Calculated properties

When glassy La0.44Ta0.31Al0.25O1.81 is calculated with r2SCAN+rVV10 (remark: a learned potential made the glass; this method failed its lab check; its conductivities tend to be low), the thermal conductivity at room temperature from Allen-Feldman theory is 0.703 W m⁻¹ K⁻¹ and the coefficient of thermal diffusivity at room temperature is 0.315 mm²/s.
When glassy In0.18As0.22Se0.6 is calculated with r2SCAN+rVV10 (remark: a learned potential made the glass; this method failed its lab check; its conductivities tend to be low), the thermal conductivity at room temperature from Allen-Feldman theory is 0.170 W m⁻¹ K⁻¹ and the coefficient of thermal diffusivity at room temperature is 0.122 mm²/s.
We ran r2SCAN+rVV10 on amorphous Si94Y6 oxynitride with 48% N (remark: a learned potential made the glass; this method failed its lab check; its conductivities tend to be low) and found that its thermal conductivity at room temperature from Allen-Feldman theory is 1.05 W m⁻¹ K⁻¹ and its coefficient of thermal diffusivity at room temperature is 0.539 mm²/s.
When glassy Si0.89Sr0.11O1.89 is calculated with r2SCAN+rVV10 (remark: a learned potential made the glass; this method failed its lab check; its conductivities tend to be low), the thermal conductivity at room temperature from Allen-Feldman theory is 0.841 W m⁻¹ K⁻¹ and the coefficient of thermal diffusivity at room temperature is 0.499 mm²/s.
When amorphous P8Se92 is calculated with r2SCAN+rVV10 (remark: a learned potential made the glass; this method failed its lab check; its conductivities tend to be low), the thermal conductivity at room temperature from Allen-Feldman theory is 0.132 W m⁻¹ K⁻¹ and the coefficient of thermal diffusivity at room temperature is 0.104 mm²/s.
We ran r2SCAN+rVV10 on amorphous Zr76Al24 oxide (remark: a learned potential made the glass; this method failed its lab check; its conductivities tend to be low) and found that its thermal conductivity at room temperature from Allen-Feldman theory is 1.03 W m⁻¹ K⁻¹ and its coefficient of thermal diffusivity at room temperature is 0.412 mm²/s.
We ran r2SCAN+rVV10 on glassy C-Si (20 at.% Si, balance C, mass density 3.101 g cm⁻³) (remark: a learned potential made the glass; the glass is under strong stress; this method failed its lab check; its conductivities tend to be low) and found that its thermal conductivity at room temperature from Allen-Feldman theory is 1.44 W m⁻¹ K⁻¹ and its coefficient of thermal diffusivity at room temperature is 0.659 mm²/s.
We ran r2SCAN+rVV10 on amorphous Si34Ge8Se58 (remark: a learned potential made the glass; this method failed its lab check; its conductivities tend to be low) and found that its thermal conductivity at room temperature from Allen-Feldman theory is 0.173 W m⁻¹ K⁻¹ and its coefficient of thermal diffusivity at room temperature is 0.135 mm²/s.
We ran r2SCAN+rVV10 on glassy Ga0.61Si0.24In0.08Zn0.07O1.585 (remark: a learned potential made the glass; this method failed its lab check; its conductivities tend to be low) and found that its thermal conductivity at room temperature from Allen-Feldman theory is 0.703 W m⁻¹ K⁻¹ and its coefficient of thermal diffusivity at room temperature is 0.304 mm²/s.
When amorphous Ta69Al26Ga5 oxide is calculated with r2SCAN+rVV10 (remark: a learned potential made the glass; this method failed its lab check; its conductivities tend to be low), the thermal conductivity at room temperature from Allen-Feldman theory is 0.683 W m⁻¹ K⁻¹ and the coefficient of thermal diffusivity at room temperature is 0.309 mm²/s.
When glassy Hf0.57Al0.31Ti0.06Zr0.06O1.845 is calculated with r2SCAN+rVV10 (remark: a learned potential made the glass; this method failed its lab check; its conductivities tend to be low), the thermal conductivity at room temperature from Allen-Feldman theory is 0.862 W m⁻¹ K⁻¹ and the coefficient of thermal diffusivity at room temperature is 0.341 mm²/s.
When amorphous Ge26Sn10Se64 is calculated with r2SCAN+rVV10 (remark: a learned potential made the glass; this method failed its lab check; its conductivities tend to be low), the thermal conductivity at room temperature from Allen-Feldman theory is 0.152 W m⁻¹ K⁻¹ and the coefficient of thermal diffusivity at room temperature is 0.116 mm²/s.
When glassy Al0.78Si0.17Sr0.05O1.56 is calculated with r2SCAN+rVV10 (remark: a learned potential made the glass; this method failed its lab check; its conductivities tend to be low), the thermal conductivity at room temperature from Allen-Feldman theory is 1.24 W m⁻¹ K⁻¹ and the coefficient of thermal diffusivity at room temperature is 0.546 mm²/s.
We ran r2SCAN+rVV10 on glassy Si–H (55 at.% Si and 45 at.% H, mass density 1.650 g cm⁻³) (remark: a learned potential made the glass; this method failed its lab check; its conductivities tend to be low) and found that its thermal conductivity at room temperature from Allen-Feldman theory is 0.383 W m⁻¹ K⁻¹ and its coefficient of thermal diffusivity at room temperature is 0.245 mm²/s.
When amorphous Sb12In11Te77 is calculated with r2SCAN+rVV10 (remark: a learned potential made the glass; this method failed its lab check; its conductivities tend to be low), the thermal conductivity at room temperature from Allen-Feldman theory is 0.146 W m⁻¹ K⁻¹ and the coefficient of thermal diffusivity at room temperature is 0.128 mm²/s.
When glassy Ag0.25Ge0.09Sb0.14Te0.52 is calculated with r2SCAN+rVV10 (remark: a learned potential made the glass; this method failed its lab check; its conductivities tend to be low), the thermal conductivity at room temperature from Allen-Feldman theory is 0.172 W m⁻¹ K⁻¹ and the coefficient of thermal diffusivity at room temperature is 0.126 mm²/s.
We ran r2SCAN+rVV10 on glassy Ta0.68Al0.32O2.18 (remark: a learned potential made the glass; this method failed its lab check; its conductivities tend to be low) and found that its thermal conductivity at room temperature from Allen-Feldman theory is 0.716 W m⁻¹ K⁻¹ and its coefficient of thermal diffusivity at room temperature is 0.320 mm²/s.
We ran r2SCAN+rVV10 on amorphous Ti60Nb26Hf14 oxide (remark: a learned potential made the glass; this method failed its lab check; its conductivities tend to be low) and found that its thermal conductivity at room temperature from Allen-Feldman theory is 0.979 W m⁻¹ K⁻¹ and its coefficient of thermal diffusivity at room temperature is 0.390 mm²/s.
We ran r2SCAN+rVV10 on glassy Ge0.32Sb0.29Te0.29Se0.1 (remark: a learned potential made the glass; this method failed its lab check; its conductivities tend to be low) and found that its thermal conductivity at room temperature from Allen-Feldman theory is 0.163 W m⁻¹ K⁻¹ and its coefficient of thermal diffusivity at room temperature is 0.124 mm²/s.
We ran r2SCAN+rVV10 on glassy Si0.58B0.42O1.79 (remark: a learned potential made the glass; the cells have voids; this method failed its lab check; its conductivities tend to be low) and found that its thermal conductivity at room temperature from Allen-Feldman theory is 0.754 W m⁻¹ K⁻¹ and its coefficient of thermal diffusivity at room temperature is 0.463 mm²/s.
We ran r2SCAN+rVV10 on amorphous Hf88Te12 oxide (remark: a learned potential made the glass; this method failed its lab check; its conductivities tend to be low) and found that its thermal conductivity at room temperature from Allen-Feldman theory is 0.779 W m⁻¹ K⁻¹ and its coefficient of thermal diffusivity at room temperature is 0.320 mm²/s.
We ran r2SCAN+rVV10 on glassy Y0.39Ta0.36Ti0.25O1.985 (remark: a learned potential made the glass; this method failed its lab check; its conductivities tend to be low) and found that its thermal conductivity at room temperature from Allen-Feldman theory is 0.832 W m⁻¹ K⁻¹ and its coefficient of thermal diffusivity at room temperature is 0.344 mm²/s.
When glassy Si0.54Na0.3B0.16O1.47 is calculated with r2SCAN+rVV10 (remark: a learned potential made the glass; this method failed its lab check; its conductivities tend to be low), the thermal conductivity at room temperature from Allen-Feldman theory is 0.692 W m⁻¹ K⁻¹ and the coefficient of thermal diffusivity at room temperature is 0.374 mm²/s.
When glassy Ga0.28Sb0.12Se0.6 is calculated with r2SCAN+rVV10 (remark: a learned potential made the glass; this method failed its lab check; its conductivities tend to be low), the thermal conductivity at room temperature from Allen-Feldman theory is 0.191 W m⁻¹ K⁻¹ and the coefficient of thermal diffusivity at room temperature is 0.135 mm²/s.
When glassy Hf0.31Ti0.27Zr0.27Y0.15O1.925 is calculated with r2SCAN+rVV10 (remark: a learned potential made the glass; this method failed its lab check; its conductivities tend to be low), the thermal conductivity at room temperature from Allen-Feldman theory is 0.950 W m⁻¹ K⁻¹ and the coefficient of thermal diffusivity at room temperature is 0.370 mm²/s.
When glassy Ge0.18Te0.32Se0.5 is calculated with r2SCAN+rVV10 (remark: a learned potential made the glass; this method failed its lab check; its conductivities tend to be low), the thermal conductivity at room temperature from Allen-Feldman theory is 0.125 W m⁻¹ K⁻¹ and the coefficient of thermal diffusivity at room temperature is 0.103 mm²/s.
We ran r2SCAN+rVV10 on glassy Si–H (88 at.% Si and 12 at.% H, mass density 2.281 g cm⁻³) (remark: a learned potential made the glass; this method failed its lab check; its conductivities tend to be low) and found that its thermal conductivity at room temperature from Allen-Feldman theory is 0.689 W m⁻¹ K⁻¹ and its coefficient of thermal diffusivity at room temperature is 0.400 mm²/s.
We ran r2SCAN+rVV10 on a-Al–Si–O (29.4 at.% Al, 8.8 at.% Si and 61.8 at.% O) (remark: a learned potential made the glass; this method failed its lab check; its conductivities tend to be low) and found that its thermal conductivity at room temperature from Allen-Feldman theory is 1.30 W m⁻¹ K⁻¹ and its coefficient of thermal diffusivity at room temperature is 0.567 mm²/s.
When glassy Ge0.14As0.2Se0.66 is calculated with r2SCAN+rVV10 (remark: a learned potential made the glass; this method failed its lab check; its conductivities tend to be low), the thermal conductivity at room temperature from Allen-Feldman theory is 0.140 W m⁻¹ K⁻¹ and the coefficient of thermal diffusivity at room temperature is 0.109 mm²/s.
When amorphous Si37Al33La30 oxide is calculated with r2SCAN+rVV10 (remark: a learned potential made the glass; this method failed its lab check; its conductivities tend to be low), the thermal conductivity at room temperature from Allen-Feldman theory is 0.720 W m⁻¹ K⁻¹ and the coefficient of thermal diffusivity at room temperature is 0.353 mm²/s.
We ran r2SCAN+rVV10 on glassy Si0.39Bi0.33Pb0.28O1.555 (remark: a learned potential made the glass; this method failed its lab check; its conductivities tend to be low) and found that its thermal conductivity at room temperature from Allen-Feldman theory is 0.411 W m⁻¹ K⁻¹ and its coefficient of thermal diffusivity at room temperature is 0.220 mm²/s.
We ran r2SCAN+rVV10 on glassy Nb0.7Si0.22Ta0.08O2.39 (remark: a learned potential made the glass; the cells have voids; this method failed its lab check; its conductivities tend to be low) and found that its thermal conductivity at room temperature from Allen-Feldman theory is 0.738 W m⁻¹ K⁻¹ and its coefficient of thermal diffusivity at room temperature is 0.369 mm²/s.